With HSE06, we obtain for tetragonal HfTiNi2Ge4 (hafnium titanium nickel germanide) [P4mm, no. 99] a lowest optical phonon frequency at Γ (imaginary shown as negative) of 89.22 cm-1.